DFT results

Ba5Sr3Ca2Zn2 (I4mm), I4mm ordered phase, 53% dissimilar pairs | PBEsol | density of states within about 0.4 eV of the Fermi level: 1.328 states/eV per atom | shear modulus (Hill average): 8.97 GPa | Young's modulus (Hill average): 22.21 GPa | energy relative to the Imm2 order: 7.803 meV/atom | Poisson's ratio (Hill average): 0.239 | longitudinal speed of sound in a polycrystal: 2.686 km/s
Ru6Al5Si (Cmmm) | mBEEF | density of states within about 0.4 eV of the Fermi level: 0.624 states/eV per atom
Sc3P2Bi (P63/mmc), ε = -4.5% along [0001], all other strain components zero | PBEsol (remark: doubtful: the average over energy may be far from the value at the Fermi level itself, and can even change the other way) | density of states within about 0.4 eV of the Fermi level: 0.378 states/eV per atom
CrRh2Pb (I4/mmm) | LDA | density of states within about 0.4 eV of the Fermi level: 0.706 states/eV per atom | largest spin moment on one atom: 2.663 μB
Au7Pd2In2 (C2/m) | rev-vdW-DF2 | density of states within about 0.4 eV of the Fermi level: 0.395 states/eV per atom
Co4FePtNi12 (P-1), ε = +2% along [100], all other strain components zero | PBEsol | density of states within about 0.4 eV of the Fermi level: 1.238 states/eV per atom | spin polarisation near the Fermi level: -64.67 % | largest spin moment on one atom: 2.754 μB | energy relative to the unstrained cell: 5.288 meV/atom | uniaxial stress, positive in tension: 7.532 GPa
Cu2HgGeTe4 (Ama2) | PBEsol | density of states within about 0.4 eV of the Fermi level: 0.377 states/eV per atom | energy relative to the I-42m order: 46.08 meV/atom
In3AsS3 (P21/m) | WC | density of states within about 0.4 eV of the Fermi level: 0.179 states/eV per atom
Ti5Ir7 (P-3m1), keeping the Ti5Co7 lattice | PBEsol | density of states within about 0.4 eV of the Fermi level: 0.859 states/eV per atom
Nb2AsP (Cm), +1.5% uniaxial deformation along [001] | PBEsol | density of states within about 0.4 eV of the Fermi level: 0.275 states/eV per atom | energy relative to the unstrained cell: 2.400 meV/atom | uniaxial stress, positive in tension: 3.207 GPa
Ba2CoPO6 (Fm-3m), spins ferromagnetic | TASK | density of states within about 0.4 eV of the Fermi level: 0.351 states/eV per atom | spin polarisation near the Fermi level: -99.53 % | largest spin moment on one atom: 2.947 μB
Mn2PtCu8 (C2/m) | TM (remark: not the ground state) | density of states within about 0.4 eV of the Fermi level: 0.452 states/eV per atom | spin polarisation near the Fermi level: -27.73 % | largest spin moment on one atom: 3.669 μB
Nb3Mn8Zn (P3m1) | HSE06 (remark: doubtful: the average over energy may be far from the value at the Fermi level itself, and can even change the other way) | density of states within about 0.4 eV of the Fermi level: 0.635 states/eV per atom
In4Al2N5As (P3m1), keeping the In4Ga2N5As lattice | r2SCAN+rVV10 | density of states within about 0.4 eV of the Fermi level: 0.151 states/eV per atom
V2SSe3 (Pmn21), keeping the Sn2SSe3 lattice | LDA | density of states within about 0.4 eV of the Fermi level: 0.897 states/eV per atom | spin polarisation near the Fermi level: 65.31 % | largest spin moment on one atom: 1.355 μB
Ge8Bi2AsP3 (Pm) | r2SCAN | density of states within about 0.4 eV of the Fermi level: 0.333 states/eV per atom
SnSi2 (Pmna), +2% uniaxial strain along [010] | r2SCAN | density of states within about 0.4 eV of the Fermi level: 0.122 states/eV per atom | energy relative to the unstrained cell: 2.852 meV/atom | uniaxial stress, positive in tension: 1.953 GPa
ScTiPbN (P-6m2) | HSE06 | density of states within about 0.4 eV of the Fermi level: 0.418 states/eV per atom
NiBi2O6 (P42/mnm), FM ordering | BEEF-vdW | density of states within about 0.4 eV of the Fermi level: 0.357 states/eV per atom | spin polarisation near the Fermi level: 5.96 % | largest spin moment on one atom: 1.404 μB
V2Pt2Se5Te3 (P3m1), spin polarisation off | rev-vdW-DF2 | density of states within about 0.4 eV of the Fermi level: 0.687 states/eV per atom | energy relative to the ferromagnetic start: 150.6 meV per V atom
NbW3S3Se5 (P3m1) | r2SCAN-L | density of states within about 0.4 eV of the Fermi level: 0.257 states/eV per atom
Hf2ZrNbS8 (P3m1), at 6 GPa | rev-vdW-DF2 | density of states within about 0.4 eV of the Fermi level: 0.244 states/eV per atom
Ag4IrNiAl6 (P4mm) | LDA | density of states within about 0.4 eV of the Fermi level: 0.328 states/eV per atom
face-centered cubic Zr | PBEsol+SOC | density of states within about 0.4 eV of the Fermi level: 1.423 states/eV per atom
CrAsSiO (Pmmn), two-up, two-down spin sequence | r2SCAN | density of states within about 0.4 eV of the Fermi level: 0.191 states/eV per atom | largest spin moment on one atom: 3.332 μB | energy relative to the parallel start: -78.79 meV per Cr atom
SiNi3Ge2 (P3m1) | r2SCAN | density of states within about 0.4 eV of the Fermi level: 0.417 states/eV per atom
Ti6Nb3FeRu2 (Cmmm), -4.5% uniaxial deformation along [100] | r2SCAN+SOC | density of states within about 0.4 eV of the Fermi level: 0.774 states/eV per atom
ZrNbPt12Sb2 (I4/mmm) | MS-PBEl | density of states within about 0.4 eV of the Fermi level: 0.626 states/eV per atom
ScHf2Cr9 (R-3m) | PBEsol | density of states within about 0.4 eV of the Fermi level: 0.833 states/eV per atom
IrGe4 (P3121) | r2SCAN (remark: doubtful: the average over energy may be far from the value at the Fermi level itself, and can even change the other way) | density of states within about 0.4 eV of the Fermi level: 0.208 states/eV per atom
Mo6Al7 (R-3m), -2% uniaxial deformation along [0001] | r2SCAN | density of states within about 0.4 eV of the Fermi level: 0.521 states/eV per atom | energy relative to the unstrained cell: 6.426 meV/atom | uniaxial stress, positive in tension: -6.964 GPa
SnPb9Si2 (P-4m2) | EV93 | density of states within about 0.4 eV of the Fermi level: 0.247 states/eV per atom